We ran optB88-vdW//rev-vdW-DF2 on the surface reaction SiH₂Cl₂* → SiH₂Cl* + Cl* on CoSi (100), Co/Si-terminated, carrying 1.9 Cp per nm² beforehand (lateral cell area: 1.56 nm²) (remark: the same calculation in rev-vdW-DF2 missed its lab check on clean surfaces' barriers; the barrier may be too high, as the path starts above the reactants' lowest state; the clean surface's value is doubtful; the clean surface's cell may differ in width) and found that its TS energy shift, covered minus clean surface, gas-referenced is -0.16 eV.
We ran rev-vdW-DF2 on HCHO* ⟶ HCO* + H* on the Si-terminated ZrSi₂(021) surface (c < a < b) (remark: not checked against measurements) and found that its reaction energy for separately adsorbed reactants and products is 0.16 eV.
When an In atom (bonded to 5 O; 3.63 Å from the defect) at an O vacancy (charge 0; the missing O was bonded to 3 In and 1 Ga; nearest metals In at 1.7 Å, Ga at 1.8 Å, In at 2.2 Å, In at 2.6 Å and Ga at 3.0 Å) in indium gallium oxide (amorphous, 1 In per 1 Ga) is calculated with r2SCAN (remark: such values missed their lab check, which had only other elements; a learned potential made the glass), the C_Q (e²qQ/h) of ¹¹⁵In is -124 MHz and the ηQ is 0.59.
We ran RPBE on interfacial diffusion of P at the Cu(111)/TaN(0001) coincidence interface with Ta-terminated WC-type TaN (coincidence-site match of 4:3 surface cells, θ = 30°, TaN strain -0.6%, -0.6%) (remark: the same calculation in r2SCAN missed its lab check; an idealized interface) and found that its segregation energy referenced to the solute's lowest-energy site in bulk Cu (negative values favor segregation) is -0.77 eV.
We ran HSE06//r2SCAN+rVV10 on the reaction OH(surface) + HBr(g) → Br(surface) + H2O(g) on rearranged form of hydroxylated hexagonal La2O3(0001), with OH, after replacing 5.0 OH per nm² by Br (1.20 nm² cell) (remark: not checked against measurements; a rebuilt layer, which a real surface needn't reach) and found that its integral reaction energy at this coverage, averaged from zero coverage is -0.97 eV and its avg. reaction energy, initial coverage 2.5 nm⁻², final coverage as stated is -0.67 eV.
When gaseous C2F3Cl (name: chlorotrifluoroethylene) is calculated with binary-encounter-Bethe (BEB) theory on G0W0 levels//ωB97X-D3(BJ) (remark: not checked against measurements), the electron-impact ionisation rate coefficient for Maxwellian electrons at kT = 2 eV is 1.1e-16 m³/s, the electron-impact ionisation rate coefficient for Maxwellian electrons at kT = 3 eV is 1e-15 m³/s, the electron-impact ionisation rate coefficient for Maxwellian electrons at kT = 5 eV is 7.9e-15 m³/s and the electron-impact ionisation rate coefficient for Maxwellian electrons at kT = 10 eV is 5e-14 m³/s.
We ran LAK on r2SCAN geometries on an O atom (bonded to 3 In; 3.15 Å from the defect) at an O vacancy (charge +2; the missing O was bonded to 2 In, 1 Ga and 1 Zn; nearest metals In at 2.3 Å, In at 2.5 Å, Ga at 2.5 Å, Zn at 2.5 Å and In at 3.3 Å) in amorphous In-Ga-Zn-O (In:Ga:Zn = 1:2:1) (remark: such values missed their lab check; a learned potential made the glass) and found that its ¹⁷O quadrupolar coupling constant C_Q is 4.73 MHz.
We ran LC-ωPBE-D3(BJ)/SMD//B3LYP-D4 on the aqueous scission of the scandium–nitrogen bond in Sc(OH)₂(H₂O)-NHSc(OH)₂(H₂O) (a molecular model for ScN) by HF in the presence of H₃O⁺ (3 additional explicit water molecules, 1 M preassociated etchant, incoming ligand binds to the metal first) (remark: this method missed its lab check; the change with temperature is unreliable; the metal has fewer neighbors than in many solids, so may react far more easily than its film; the metal may hold too few waters; ωB97M-V's barriers on metals are below measured ones; forms with a further bridge, which can be much lower, were left out) and found that its decadic logarithm of the Eyring–Polanyi rate per bond in s⁻¹ at 80 °C with the pre-formed etchant complex at 1 mol dm⁻³ is 5.5.